Calculated properties

crystal & symmetry & case & functional & remark & result & measured \\
\hline
MgTiO$_3$ (magnesium titanium trioxide) & Pm-3m, #221 & - & MACE-MPA-0+D3(BJ) (machine-learned potential) & - & Voigt–Reuss–Hill shear modulus 73.59 GPa; E$_{Hill}$ 193.4 GPa; C$_{11}$ 331.3 GPa; C$_{12}$ 94.82 GPa; C$_{44}$ 53.04 GPa; Poisson's ratio ν$_H$ in the Hill approximation 0.314 & - \\
Ca$_4$Mn$_2$O$_{11}$Sc$_2$ & P4/mmm, #123 & - & PET-OMat-S (machine-learned potential) & not the ground state & Voigt–Reuss–Hill shear modulus 68.51 GPa; E$_{Hill}$ 175.3 GPa; C$_{11}$ 290.9 GPa; C$_{12}$ 96.98 GPa; C$_{13}$ 59.43 GPa; C$_{33}$ 206.8 GPa & - \\
monoclinic HfRu$_{2}$IrO$_{8}$ & P2/m & - & SevenNet-l3i5 (machine-learned potential) & - & bulk modulus 251 GPa & - \\
Al$_3$BP$_3$Sb & P3m1, #156 & - & PBEsol & - & density 3.185 g/cc; mean nearest-neighbor separation 2.312 Å; a 3.783 Å; cell parameter along the c axis 12.89 Å; mean distance between the aluminum site and the 4 closest atoms 2.396 Å & - \\
TiSiC2 & P3m1 & - & r2SCAN & - & C$_{13}$ 106.5 GPa; C$_{33}$ 376.8 GPa; C$_{44}$ 53.91 GPa; Poisson's ratio ν$_H$ in the Hill approximation 0.298; longitudinal wave velocity of the polycrystalline aggregate 9.399 km/s; transverse wave speed c$_T$ in a polycrystalline solid 5.040 km/s & - \\
Ge$_7$Si$_4$Sn$_3$ & R3m, #160 & - & GFN1-xTB (tight binding) & - & volume 25.0 Å^3/atom & - \\
Hf$_3$O$_8$Zr & I-42m, #121 & - & PBE0@PBE & - & theoretical VBM–CBM gap 7.09 eV & - \\
PtRu & P4/mmm, #123 & - & MACE-MPA-0 (machine-learned potential) & - & volume 14.6 Å^3/atom & - \\
LuBaPI2 & P-6m2 & at 6 GPa & rVV10 & - & theoretical VBM–CBM gap 0.39 eV & - \\
PbScY & I4/mmm, #139 & biaxial ε$_∥$ = -2.25%, (001) plane & PET-OMAD-S (machine-learned potential) & - & E$_{strained}$ − E$_{unstrained}$ 9.928 meV/atom; mean in-plane stress σ$_∥$ (positive = tensile) -2.751 GPa & - \\
HgPbPt$_{10}$Si$_2$ & Pmmm, #47 & biaxial ε$_∥$ = -0.5%, (100) plane & PET-OMat-S (machine-learned potential) & - & E$_{strained}$ − E$_{unstrained}$ 0.414 meV/atom; mean in-plane stress σ$_∥$ (positive = tensile) -0.838 GPa & - \\
LaLuO$_7$Si$_2$ & C2, #5 & under +2.25% shear between [100] and [010] & PBEsol & doubtful & directionally averaged hole effective mass (harmonic mean) 1.953 mₑ & - \\
Ge2BiSb3Te8 & - & sheet, +2.25% biaxial strain in its plane & PBE & doubtful & electron affinity 4.61 eV & - \\
NaCl (common salt) & P6$_3$/mmc, #194 & - & PBE & - & enthalpy of formation -1.77 eV per atom & NaCl (phase not stated): formation enthalpy -411.15 kJ/mol (from reaction enthalpies via Hess's law) \\
N$_3$VZr$_2$ & P-3m1, #164 & - & PBEsol & doubtful & N(E) within ~0.2 eV of E$_F$ 0.500 states/eV per atom & - \\
Cd$_3$S$_5$SeZn$_3$ & P3m1, #156 & - & PBEsol & - & theoretical VBM–CBM gap 0.57 eV & - \\